| Compound | Theory | Remark | Result |
|---|---|---|---|
| tetragonal BiOBr(001) on top of cubic PbTiO₃(100) | r2SCAN+rVV10 | - | work of interfacial separation 0.455 J/m^2; shortest nearest-neighbor distance across the interface 2.94 angstrom; interface dipole potential step ΔV -0.680 eV |
| rhombohedral Ni₃S₂(101̄1) on top of orthorhombic Sr₃P₄(100), lattice match 3 | r2SCAN+rVV10 | this method failed a lab check: work of separation | work of interfacial separation 1.31 J/m^2 |
| chalcopyrite CuAlTe₂(110)/rhombohedral KSmS₂(101̄4) | r2SCAN+rVV10 with HSE06 band edges | 4f levels left out | valence band offset Ev(film) − Ev(substrate) 1.91 eV; conduction band offset Ec(film) − Ec(substrate) 0.926 eV |
| tetragonal Ta₄N₅(100) on top of fcc Au(100) | r2SCAN+rVV10 | - | work of interfacial separation 2.24 J/m^2; shortest nearest-neighbor distance across the interface 2.51 angstrom; contact potential difference Φ(film) − Φ(substrate) -1.67 eV |
| P63mc ZnO(10-10) on I41/amd CaCrO4(110) | r2SCAN+rVV10 | - | work of interfacial separation 0.701 J/m^2; shortest nearest-neighbor distance across the interface 2.00 angstrom; interface dipole potential step ΔV 0.0882 eV |
| delafossite PtCoO₂(011̄2) on top of stannite Cu₂CdSnTe₄(101) | r2SCAN+rVV10 | this method failed a lab check: work of separation | work of interfacial separation 1.23 J/m^2 |
| rhombohedral InBO₃(101̄1)/β-TeO₃(011̄2) | r2SCAN+rVV10 with HSE06 band edges | - | valence band offset Ev(film) − Ev(substrate) 2.06 eV; conduction band offset Ec(film) − Ec(substrate) 3.68 eV |
| tetragonal PdHg(101) on top of hexagonal Mg(101̄1), lattice match 4 | r2SCAN+rVV10 | - | work of interfacial separation 2.17 J/m^2; shortest nearest-neighbor distance across the interface 2.59 angstrom; contact potential difference Φ(film) − Φ(substrate) 0.895 eV |
| monoclinic Pt₅Se₄(001) on top of monoclinic Gd₃BiO₃(100) | r2SCAN+rVV10 | this method failed a lab check: work of separation | work of interfacial separation 1.55 J/m^2 |
| R3m InSe(0001) on R-3m RbHoSe2(11-20), fit 2 | r2SCAN+rVV10 | - | work of interfacial separation 0.261 J/m^2; shortest nearest-neighbor distance across the interface 3.27 angstrom; interface dipole potential step ΔV 0.308 eV |
| hexagonal Zn(101̄0) on top of ferroelectric orthorhombic HfO₂(110) | r2SCAN+rVV10 | - | shortest nearest-neighbor distance across the interface 1.97 angstrom; interface dipole potential step ΔV 1.23 eV |
| body-centered tetragonal In(101) on top of D03 Fe₃Si(111), lattice match 3 | r2SCAN+rVV10 | - | work of interfacial separation 2.56 J/m^2; shortest nearest-neighbor distance across the interface 2.63 angstrom; contact potential difference Φ(film) − Φ(substrate) 0.120 eV |
| fcc Pt(100) on top of C15 PrMg₂(100) | r2SCAN+rVV10 | - | work of interfacial separation 4.49 J/m^2; shortest nearest-neighbor distance across the interface 2.53 angstrom; contact potential difference Φ(film) − Φ(substrate) 2.59 eV |
| Be/AlGaAs₂(110) interface | r2SCAN with HSE06 band edges | this method failed a lab check: a barrier's change between two contacts on one III–V crystal; this method failed a lab check: a barrier's change between two nitrides or other such compounds on Si or Ge | n-type SBH 0.642 eV; p-type SBH 1.10 eV |
| bcc Li(100) on top of cubic ZrC(100) | r2SCAN+rVV10 | - | work of interfacial separation 1.61 J/m^2; shortest nearest-neighbor distance across the interface 2.06 angstrom; contact potential difference Φ(film) − Φ(substrate) -1.08 eV |
| hexagonal Dy(0001) on top of rhombohedral RbErS₂(101̄4) | r2SCAN+rVV10 | - | shortest nearest-neighbor distance across the interface 2.70 angstrom; interface dipole potential step ΔV 1.13 eV |